{"formula": "C8Co2CuTi8", "sg": "I4/mmm, no. 139", "xc": "DFT-r2SCAN", "largest site-resolved magnetic moment [μB]": 1.74, "Js [T]": 0.00, "absolute spin polarisation at the Fermi level [%]": 0.00, "energy advantage of parallel spin alignment over the best alternative arrangement [meV per magnetic atom]": -7}
{"formula": "Sr7Ta4V2O21", "sg": "R32", "xc": "DFT-r2SCAN", "remark": "the magnetic order is undecided", "largest site-resolved magnetic moment [μB]": 0.83, "Js [T]": 0.05, "absolute spin polarisation at the Fermi level [%]": 100, "energy advantage of parallel spin alignment over the best alternative arrangement [meV per magnetic atom]": 0.0}
{"formula": "CuNiF8", "sg": "C2/m", "xc": "DFT-r2SCAN", "remark": "the magnetic order is undecided", "largest site-resolved magnetic moment [μB]": 0.33, "Js [T]": 0.10, "absolute spin polarisation at the Fermi level [%]": 99, "energy advantage of parallel spin alignment over the best alternative arrangement [meV per magnetic atom]": 0.0}
{"formula": "CSr6", "sg": "C2/m, no. 12", "xc": "DFT-r2SCAN", "remark": "the magnetic order is undecided", "largest site-resolved magnetic moment [μB]": 0.08, "Js [T]": 0.02, "absolute spin polarisation at the Fermi level [%]": 3}